Simulation summary

Formula & Symmetry & System & Method & Result & experiment \\
\hline
monoclinic Ag2Hg2GeO5 & C2, no. 5 & - & r²SCAN & crystallographic density Dx 8.36 g/cc; E_hull (compound itself excluded from the hull) 12 meV per atom; cohesive energy per atom 3.22 eV per atom & - \\
orthorhombic YAl3N4 & Pmn2_1, no. 31 & - & r²SCAN & crystallographic density Dx 4.05 g/cc; E_hull (compound itself excluded from the hull) 85 meV per atom; cohesive energy per atom 5.88 eV per atom & - \\
Zr6AlGe & P-4 & - & r²SCAN & crystallographic density Dx 6.23 g/cc; E_hull (compound itself excluded from the hull) 56 meV per atom; cohesive energy per atom 5.60 eV per atom; N(EF) 0.97 per eV per atom & - \\
NbPd3Te3 & Pnma & - & r2SCAN+rVV10 & crystallographic density Dx 8.60 g/cc; E_hull (compound itself excluded from the hull) 65 meV per atom; cohesive energy per atom 4.34 eV per atom; N(EF) 0.31 per eV per atom & - \\
triclinic Re4Sb2Se11 & P1, no. 1 & - & optB86b-vdW & crystallographic density Dx 7.34 g/cc; E_hull (compound itself excluded from the hull) 46 meV per atom & - \\
monoclinic ZnGaSnSb3 & P2, no. 3 & spin-restricted & r2SCAN+rVV10 & crystallographic density Dx 5.66 g/cc; cohesive energy per atom 2.86 eV per atom; N(EF) 0.014 per eV per atom & - \\
monoclinic RhVS4 & P2/m, no. 10 & - & r2SCAN+rVV10 & crystallographic density Dx 4.54 g/cc; E_hull (compound itself excluded from the hull) 47 meV per atom; cohesive energy per atom 4.63 eV per atom; N(EF) 0.22 per eV per atom & - \\
monoclinic Y4ZrSi & C2/m, no. 12 & - & r²SCAN & crystallographic density Dx 4.69 g/cc; E_hull (compound itself excluded from the hull) 124 meV per atom; cohesive energy per atom 4.73 eV per atom; N(EF) 0.84 per eV per atom & - \\
monoclinic Ni5Mn4Al6Ge3O24 & Cm, no. 8 & - & r²SCAN & crystallographic density Dx 5.04 g/cc; E_hull (compound itself excluded from the hull) 40 meV per atom; cohesive energy per atom 5.49 eV per atom & - \\
RhVTe2 & P21/m & - & r2SCAN+rVV10 & crystallographic density Dx 8.12 g/cc; E_hull (compound itself excluded from the hull) 150 meV per atom; cohesive energy per atom 4.33 eV per atom; N(EF) 0.66 per eV per atom & - \\
tetragonal Fe7Co3Al10 & P4/mmm, no. 123 & - & r²SCAN & crystallographic density Dx 5.70 g/cc; E_hull (compound itself excluded from the hull) 14 meV per atom; cohesive energy per atom 4.46 eV per atom; N(EF) 0.22 per eV per atom & - \\
orthorhombic La2V5Sb3 & Cmcm, no. 63 & - & r2SCAN+rVV10 & crystallographic density Dx 6.73 g/cc; E_hull (compound itself excluded from the hull) 160 meV per atom; cohesive energy per atom 4.72 eV per atom; N(EF) 0.55 per eV per atom & - \\
LaCo4Ge6 & I-42m & - & r²SCAN & crystallographic density Dx 7.86 g/cc; E_hull (compound itself excluded from the hull) 56 meV per atom; cohesive energy per atom 4.45 eV per atom; N(EF) 0.44 per eV per atom & - \\
LiScSi & F-43m & - & r²SCAN & crystallographic density Dx 2.15 g/cc; E_hull (compound itself excluded from the hull) 162 meV per atom; cohesive energy per atom 3.87 eV per atom & - \\
monoclinic GaSiSb & Pm, no. 6 & - & r2SCAN+rVV10 & crystallographic density Dx 4.73 g/cc; cohesive energy per atom 3.63 eV per atom; N(EF) 0.021 per eV per atom & - \\
orthorhombic Y2Cr2S5 & Pbca, no. 61 & - & r2SCAN+rVV10 & crystallographic density Dx 4.12 g/cc; E_hull (compound itself excluded from the hull) 29 meV per atom; cohesive energy per atom 5.23 eV per atom & - \\
Ba2ZnSb2 & Ibam & - & r2SCAN+rVV10 & crystallographic density Dx 5.45 g/cc; E_hull (compound itself excluded from the hull) -58 meV per atom; cohesive energy per atom 3.41 eV per atom & - \\
monoclinic Ir2SiO6 & P2_1, no. 4 & - & r²SCAN & crystallographic density Dx 8.67 g/cc; E_hull (compound itself excluded from the hull) 86 meV per atom; cohesive energy per atom 5.55 eV per atom; N(EF) 0.29 per eV per atom & - \\
Sc2MnAlBi & P1 & - & r2SCAN+rVV10 & crystallographic density Dx 5.85 g/cc; E_hull (compound itself excluded from the hull) 81 meV per atom; cohesive energy per atom 4.15 eV per atom; N(EF) 0.50 per eV per atom & - \\
Cu3NiO6 & P21/m & - & r2SCAN+U & crystallographic density Dx 5.55 g/cc; E_hull (compound itself excluded from the hull) 87 meV per atom; N(EF) 0.21 per eV per atom & - \\
orthorhombic ThB & Cmcm, no. 63 & - & r²SCAN & crystallographic density Dx 9.75 g/cc; E_hull (compound itself excluded from the hull) 74 meV per atom; cohesive energy per atom 6.38 eV per atom; N(EF) 0.81 per eV per atom & - \\
monoclinic NaCu3MnTeO6 & C2, no. 5 & - & r2SCAN+U & crystallographic density Dx 5.21 g/cc; E_hull (compound itself excluded from the hull) 14 meV per atom & - \\
Cu5C2S & P63mc & - & r²SCAN & crystallographic density Dx 6.46 g/cc; E_hull (compound itself excluded from the hull) 282 meV per atom; cohesive energy per atom 4.51 eV per atom; N(EF) 0.24 per eV per atom & - \\
rhombohedral Bi2Se3 (bismuth selenide) & R-3c, no. 167 & - & r2SCAN+D4 & crystallographic density Dx 7.01 g/cc; E_hull (compound itself excluded from the hull) 71 meV per atom & Bi2Se3 (R-3m): density = 7.27 g/cm³ (solid at its melting point) \\
monoclinic MgNiO(BO3) & P2_1/c, no. 14 & - & r2SCAN+U & crystallographic density Dx 4.06 g/cc; E_hull (compound itself excluded from the hull) 27 meV per atom & - \\
tetragonal W2Ge & I4/mmm, no. 139 & - & r²SCAN & crystallographic density Dx 15.91 g/cc; E_hull (compound itself excluded from the hull) 335 meV per atom; cohesive energy per atom 6.27 eV per atom; N(EF) 0.74 per eV per atom & - \\
rhombohedral YReFe2B2 & R-3m, no. 166 & - & r²SCAN & crystallographic density Dx 9.09 g/cc; cohesive energy per atom 5.81 eV per atom; N(EF) 0.568 per eV per atom & - \\
Ta5Co2C5 & I4/mmm & - & r²SCAN & crystallographic density Dx 13.33 g/cc; cohesive energy per atom 7.81 eV per atom; N(EF) 0.307 per eV per atom & - \\
RuCu3Si3 & P21/m & - & r²SCAN & crystallographic density Dx 6.75 g/cc; E_hull (compound itself excluded from the hull) 94 meV per atom; cohesive energy per atom 4.76 eV per atom; N(EF) 0.20 per eV per atom & - \\
magnesite (MgCO3) & R-3c & - & r2SCAN+U & crystallographic density Dx 3.02 g/cc & density = 3 g/cm³ (magnesite, 288 to 293 K) \\
orthorhombic NbCuSiSb & Pmmn, no. 59 & - & r2SCAN+rVV10 & crystallographic density Dx 7.74 g/cc; E_hull (compound itself excluded from the hull) 51 meV per atom; cohesive energy per atom 4.98 eV per atom; N(EF) 0.21 per eV per atom & - \\
rhombohedral Co2ZrSe3 & R-3m, no. 166 & - & r2SCAN+rVV10 & crystallographic density Dx 6.19 g/cc; E_hull (compound itself excluded from the hull) 230 meV per atom; cohesive energy per atom 4.67 eV per atom; N(EF) 0.50 per eV per atom & - \\